crystal  space group  theory  result
rhombohedral NiZnTe2  R3m, No. 160  PBEsol  density 6.340 g/cm³; mean distance to the nearest neighbour 2.495 Å; lattice constant a 4.116 Å; lattice constant c 20.31 Å; mean distance from the Ni site to its 4 nearest neighbours 2.469 Å
tetragonal SrGaSO2  P4/mmm, No. 123  PET-OMat-S (machine-learned potential)  volume 15.9 Å³/atom
hexagonal ScB7N8  P-6m2, No. 187  PBE+D3(BJ)  density of states within about 0.4 eV of the Fermi level 0.091 states/eV per atom
B2 ScPt  -  PBE  density of states within about 0.2 eV of the Fermi level 0.628 states/eV per atom; mean Fermi velocity 6.873 10⁵ m/s; shear modulus (Hill average) 41.86 GPa; Young's modulus (Hill average) 114.1 GPa; elastic constant C11 177.6 GPa; elastic constant C12 118.5 GPa